r2SCAN run on amorphous InGaZnO4 generated with a cooling rate of 3 K/ps, Ga atom (bonded to 4 O; to 5 O without the defect; 3.74 Å from the defect) at an O vacancy holding one H (charge +1; as H on metal; the missing O was bonded to 2 Ga and 2 Zn; nearest metals Zn at 1.6 Å, Zn at 2.2 Å, Ga at 2.3 Å, Ga at 2.6 Å and Ga at 3.5 Å) (remark: such values missed their lab check; a learned potential made the glass; the sign means little, as η is near 1) finished: NQCC C_Q for Ga-71 = -16.5 MHz, electric field gradient asymmetry parameter = 0.94
r2SCAN run on amorphous In-Ga-Zn oxide (In:Ga:Zn = 1:3:2), Ga atom (bonded to 4 O at 1.82 to 1.86 Å) (the higher in coupling of 2 such), defect-free, quenched sample 4 (remark: such values missed their lab check; a learned potential made the glass) finished: NQCC C_Q for Ga-71 = 13.5 MHz, electric field gradient asymmetry parameter = 0.48